First-principles data

DFT-LDA run on Ga6TeSe3S2 [Cm], 2D sheet, 2L (remark: doubtful) finished: electron affinity = 4.43 eV
DFT-LDA run on ordered Mg0.25Zn0.75O [P3m1], Ag on the Zn site (Ag_Zn) (site 4 of 6), 16.7% Ag doping finished: net spin moment of the cell = 0.994 μB, largest spin moment on one atom = 0.380 μB
DFT (PBE) run on InAl3NAs3 [Pmm2] finished: lattice constant a = 3.962 Å, lattice constant b = 7.789 Å, lattice constant c = 5.475 Å, density = 4.271 g/cm³, mean distance to the nearest neighbour = 2.222 Å, mean distance from Al to its nearest neighbour = 2.078 Å
DFT (PBEsol) run on (11-20) MnFeNi surface [P3m1], t_film = 4.9 Å (remark: doubtful) finished: density of states within about 0.2 eV of the Fermi level = 1.750 states/eV per atom
HSE06 hybrid DFT run on AlP, slab model of the (110) surface, approx. thickness 8 Å, Sb instead of the outermost P finished: ionization energy = 4.80 eV
SevenNet-0 (machine-learned potential) run on Ga3Al2AsSb4 [Cm] finished: volume = 28.7 Å³/atom
optB88-vdW run on Ti2ZnSi [Pmmm] (remark: doubtful: it includes the strain energy of another functional's geometry) finished: energy of formation = -0.38 eV/atom
AM05 run on ZnSiPAs [Cc], (010) surface, 7.7 Å film finished: ionization energy = 5.17 eV
PBE+D3(BJ) run on AgAl [P3m1] finished: density of states within about 0.4 eV of the Fermi level = 0.309 states/eV per atom
DFT (PBEsol) run on CdHgSeTe [R3m] finished: volume = 31.4 Å³/atom
PBE+D3(BJ) run on ordered SnSe1.25S0.75 [Cm], 2D sheet, 1 monolayer finished: cleavage energy = 0.35 J/m2
DFT (PBEsol) run on In2SbGa6Al3P12 [C2] finished: density of states within about 0.4 eV of the Fermi level = 0.096 states/eV per atom
DFT (PBE) run on RhPt [P4/mmm], (110) surface, 7.7 Å film (remark: doubtful: it includes the strain energy of another functional's geometry) finished: surface energy = 2.09 J/m2
DFT (PBEsol) run on Zr4Nb2C3N3 [P-3m1], P on the C site (P_C) (next to 6 Zr), 11.1% P doping finished: lattice constant a = 3.240 Å, lattice constant c = 15.83 Å, mean distance from the doped site to its 6 nearest neighbours = 2.464 Å, change in volume per atom = 2.307 %
MACE-MPA-0+D3(BJ) (machine-learned potential) run on HfGeO4 [Cmmm] finished: energy of formation = -2.75 eV/atom
HSE06@PBE run on ordered W0.5Mo0.5O3 [Pmn21], 2D sheet, 1 monolayer (remark: doubtful) finished: ionization energy = 9.31 eV
PET-OMat-S (machine-learned potential) run on CoPt2CuAl8 [Cmmm] finished: energy of formation = -0.42 eV/atom
PET-OMAD-S (machine-learned potential) run on (10-10) ordered Sn0.5Ge0.5 surface [P63mc], 7.5 Å film with H-terminated surfaces finished: surface energy relative to the bulk and H2 molecules = 0.359 J/m²
SevenNet-l3i5 (machine-learned potential) run on (100) NaLiGa2Te4 surface [I-4], t_film = 16.9 Å finished: surface energy = 0.29 J/m2
PET-OMat-S+D3(BJ) (machine-learned potential) run on (110) GaSb surface, t_film = 4.4 Å finished: surface energy = 0.58 J/m2
DFT-LDA run on (11-20) CdPbSTe surface [R3m], t_film = 4.2 Å finished: electron affinity = 3.62 eV
HSE06@PBE run on (11-20) AlYO3 surface [P3m1], t_film = 8.3 Å finished: calculated smallest direct gap = 4.425 eV
DFT (PBE) run on Mg3ZnN [R-3m], Co on the Zn site (Co_Zn), 1 out of 7 finished: lattice constant a = 6.047 Å, lattice constant c = 7.411 Å, mean distance from the doped site to its 12 nearest neighbours = 2.949 Å, change in volume per atom = -0.679 %
DFT (PBEsol) run on (11-20) Hg2AsI surface [R3m], t_film = 6.8 Å finished: surface energy = 0.10 J/m2